Simulation summary

Crystal & Symmetry & Method & ΔH$_f$ [eV/atom] & experiment \\
\hline
Ba$_{11}$CdTe$_4$O$_{24}$ & No. 88 & r²SCAN+rVV10 & -2.50 & - \\
Mo2O3(PO4)2 & Fmm2 & r²SCAN+U & -2.13 & - \\
magnesium telluride & No. 129 & optB86b-vdW & -0.79 & MgTe (phase not stated): formation enthalpy -209.3 kJ/mol (298.15 K) \\
KMn$_3$N & No. 123 & r2SCAN & 0.43 & - \\
tin(II) bromide iodide & No. 62 & r2SCAN & -0.69 & - \\
Fe4CoNi & C2/m & r2SCAN & -0.04 & - \\
Zr$_{11}$VO$_{24}$ & No. 1 & r²SCAN+U & -3.71 & - \\
CrIr$_2$V$_3$O$_{12}$ & No. 65 & r²SCAN+U & -1.92 & - \\
Y$_2$ZnS & No. 63 & r2SCAN & -1.34 & - \\
YBiTiO5 & Pnma & HSE06+D3 & -2.78 & - \\
indium monoxide & No. 139 & r2SCAN & -1.55 & - \\
ZnGa$_2$SnN$_4$ & No. 31 & r2SCAN & -0.36 & - \\
Ho$_8$Bi$_3$O$_8$Te & No. 123 & r2SCAN & -3.07 & - \\
YCo$_4$Sn$_3$Sb$_9$ & No. 146 & r²SCAN+rVV10 & -0.22 & - \\
W$_2$Mo$_2$C$_3$ & No. 194 & PBEsol & -0.12 & - \\
Ta3NbN4 & P-6m2 & r2SCAN & -1.34 & - \\
ZnGe3As2 & I-4m2 & HSE06 & -0.12 & - \\
Ag3Ir5S9 & P31m & HSE06 & -0.44 & - \\
Ni$_{12}$Al$_6$Sb & No. 148 & r2SCAN & -0.41 & - \\
KZn4As2P & P4/mmm & r2SCAN & -0.40 & - \\
CaGd$_2$ThAs$_4$ & No. 13 & r²SCAN+rVV10 & -1.67 & - \\
Mg2CdV2O8 & Cmce & r2SCAN & -2.56 & - \\
Mo$_2$AlSi$_3$ & No. 151 & r2SCAN & -0.45 & - \\
ScHf$_4$Ir$_3$Pt$_2$Sn$_2$Bi$_2$Te & No. 44 & r2SCAN & -0.92 & - \\
vanadium pentoxide & No. 85 & r²SCAN+U+rVV10 & -2.27 & V2O5 (Pmmn): formation enthalpy -1550.6 kJ/mol (298.15 K, combustion calorimetry) \\
BaAgSeF & No. 129 & r2SCAN & -2.28 & - \\
vanadium dioxyfluoride & No. 12 & r²SCAN+U+rVV10 & -2.44 & - \\
OsTe$_3$ & No. 58 & r²SCAN+rVV10 & -0.04 & - \\
SrZn(CN$_2$)$_2$ & No. 62 & r²SCAN+rVV10 & -0.55 & - \\
NaAg$_5$Si$_3$O$_9$ & No. 14 & r2SCAN & -1.73 & - \\
Tl$_4$MgTe$_7$ & No. 113 & r²SCAN+rVV10 & -0.28 & - \\
NdB$_2$C & No. 135 & r2SCAN & -0.49 & - \\